Computed values

compound & case & method & remark & kinetic isotope effect on the reverse rate constant, k$_{H}$/k$_{D}$, at 125 °C & kinetic isotope effect on the reverse rate constant, k$_{H}$/k$_{D}$, at 400 °C \\
\hline
O vacancy near where Al$_{2}$O$_{3}$ meets the cation-terminated (001) face of In$_{0.5}$Ga$_{0.5}$As & 5.8 Å into the amorphous Al2O3 from interface 1, the upper cation-terminated (001) face of In0.5Ga0.5As against Al2O3, total charge 0, reaction: the O vacancy + H2 → 2 H on its cations & r2SCAN + harmonic transition-state theory & one path at one site in one model; the H2 is bound to the site; only H's modes are counted, with one too many at the saddle; no tunnelling; not checked against measurements & 1.3 & 1.1 \\